{"compound": "adsorbed MoCl5 on a bare α-MoO3 (010) surface", "system": "coverage 0.77 per nm², intact", "method": "RPBE-D3//r²SCAN+rVV10", "remark": "not checked against measurements; the gap nearly closes, so it's sensitive to the cell and method", "adsorption energy, defined as E(adsorbate/surface) − E(surface) − E(free adsorbate) [eV]": -0.62}
{"compound": "aqueous speciation reaction [RuF3(OH)(H2O)2] + HF = [RuF4(H2O)2] + H2O", "method": "ωB97M-V/SMD//B3LYP-D4 with no outer waters", "remark": "not checked against measurements, and ωB97M-V/SMD's mean absolute error on binding constants is 8.1 log units", "decimal logarithm of the equilibrium constant K at 25 °C": 1.2, "standard Gibbs energy of reaction (ΔrG°) at 25 °C [kJ/mol]": -7.1}
{"compound": "unsupported (101) nanosheet comprising 3 cationic layers of t-Hf0.5Zr0.5O2 (P42/nmc)", "system": "indexed on a 3.6 × 3.6 × 5.2 Å cell, Hf and Zr in alternate planes, bare", "method": "r²SCAN+rVV10", "remark": "not checked against measurements; it may have no barrier to the lower form; only metastable; the k-mesh can miss a band edge", "ionisation energy on the higher-vacuum-level side [eV]": 7.17, "IE (lower-E_vac face) [eV]": 7.13, "electron affinity (E_vac − EC), higher-E_vac face [eV]": 2.76, "E_vac − E_CBM on the side where the vacuum level is lower [eV]": 2.71, "computed energy gap (counting any surface states) [eV]": 4.41}
{"compound": "gas-phase dissociation CCl3O⁺ (in loosely held pieces) → COCl2⁺ + Cl", "system": "parent molecule: trichloromethoxy radical", "method": "ωB97M-V//ωB97X-D3(BJ)", "remark": "not checked against measurements", "fragmentation energy at 0 K [eV]": 2.57}
{"compound": "amorphous 4:2:3 indium-gallium-zinc oxide", "system": "Ga atom (bonded to 5 O; 3.59 Å from the defect) at an O vacancy (charge 0; the missing O was bonded to 2 In and 1 Ga; nearest metals Ga at 1.4 Å, In at 1.8 Å, In at 2.3 Å, Zn at 2.7 Å and Zn at 3.4 Å)", "method": "DFT-r2SCAN", "remark": "such values missed their lab check; a learned potential made the glass", "quadrupole interaction constant C_Q of the ⁷¹Ga nucleus [MHz]": 9.1, "quadrupole asymmetry parameter η": 0.85}
{"compound": "diamond cubic Si", "space_group": "Fd-3m", "system": "In-F pair (In_Si–F_i), charge 0, atom: F with 1 Si at 1.65 Å and 1 In at 2.16 Å, part of the defect", "method": "HSE06 ΔSCF on r²SCAN geometries", "remark": "such values missed their lab check, which had only other elements; one k-point can split like atoms by about 0.3 eV", "F 1s core-level binding energy shift relative to interstitial F in charge state +1 [eV]": -1.74}
{"compound": "F_i in a-Ga-Zn-O (Ga:Zn = 5:1)", "system": "at a site where it rests at charge -1 as a fluoride ion, with F bonded to Ga at 1.95 Å, Ga at 2.08 Å, Ga at 2.28 Å, Fermi level at the conduction band minimum, against ½F2", "method": "DFT-r2SCAN", "remark": "a learned potential made the glass; not checked against measurements; one site in one model", "energy required to form the defect in charge state -1 [eV]": -3.57}
{"compound": "Ti_Al substitution at the Σ3 (112)[1-10] STGB in CsCl-type RuAl", "system": "1.15 solute atoms per nm²", "method": "DFT-PBEsol", "remark": "not checked against measurements", "segregation energy at the most favorable site relative to the corresponding bulk RuAl site, negative if segregating [eV]": -0.13}
{"compound": "reaction Ta((CH3)3CN)(N(CH3)2)N* → Ta((CH3)3CN)(N(CH3)2)* + N* on N-terminated ε-TaN(10-11)", "method": "harmonic transition-state theory on optB88-vdW//rev-vdW-DF2", "remark": "the same calculation in rev-vdW-DF2 missed its lab check on barriers", "200 °C forward rate constant, log10(k/s⁻¹)": 1.2, "300 °C forward rate constant, log10(k/s⁻¹)": 3.3, "400 °C forward rate constant, log10(k/s⁻¹)": 4.8, "log10 of the reverse reaction rate per site in s⁻¹ at unit coverages and 300 °C": 8.0}
{"compound": "a Si dangling bond (backed by three N) near the interface of Si3N4 on the polar faces of GaN", "system": "1.0 Å into the amorphous Si3N4 from interface 2, the N face, (000-1), of GaN against Si3N4, total charge 0, reaction: Si-H + H′2 → Si-H′ + HH′", "method": "RPBE", "remark": "one path at one site in one model; not checked against measurements", "forward activation energy [eV]": 1.64, "ETS − EFS [eV]": 2.36, "ΔE_rxn [eV]": -0.72}
{"compound": "first intermediate in the aqueous cleavage of the Si-N bond of Si(OSiH3)(NH2)2-NHSiH3 (a cluster model of silicon oxynitride) by acid hydrolysis with H3O⁺", "system": "3 further explicit waters, etchant at 1 mol/L, associative path; at this point: adduct", "method": "B3LYP-D4/C-PCM", "Si–N(leaving group) distance [Å]": 1.724}
{"compound": "polar orthorhombic (Pca21) HfO2 with Y on 6.25% of the cation sites and compensating vacancies on 1.56% of the O sites", "system": "(001) film at -3% biaxial strain, one quasi-random Hf30Y2O63 cell", "method": "DFT-r2SCAN", "remark": "not checked against measurements", "tr(ε^S)/3 (static, relative)": 19.8, "κ along the surface normal of the film (static, fixed strain)": 21.9, "average high-frequency dielectric constant ε∞": 4.67, "ε11^S (static, a = long axis)": 17.3, "static relative permittivity εr along the b axis at constant strain": 20.2, "static dielectric constant parallel to the polarization axis c at constant strain": 21.9}